Calculated properties

free-standing (101) slab of polar orthorhombic (Pca21) HfO2 with 8 cation layers, c-axis polarization, 3 HF added to each side of the slab, in-plane cell area 36 Å²
functional: r²SCAN+rVV10
remark: not checked against measurements
total energy of the corresponding bulk phase relative to the bulk m-phase (P21/c): 44.8 meV per cation

free-standing (011) slab of nonpolar orthorhombic (Pbcn) ZrO2 with 12 cation layers, indices in the a, b, c = 5.0, 5.6, 5.2 Å setting, adsorbate-free
functional: r²SCAN+rVV10
remark: not checked against measurements
total energy of the corresponding bulk phase relative to the bulk m-phase (P21/c): 142.5 meV per cation

slab model of the tetragonal Hf0.5Zr0.5O2 (101) surface (P42/nmc, free-standing, 5 cation layers), indexed using lattice parameters 3.6, 3.6 and 5.2 Å, alternating planes of hafnium and zirconium, uptake of 4 H2O per 45 Å² cell on each face
functional: r²SCAN on r²SCAN+rVV10 geometries
remark: not checked against measurements
total energy of the corresponding bulk phase relative to the bulk m-phase (P21/c): 114.1 meV per cation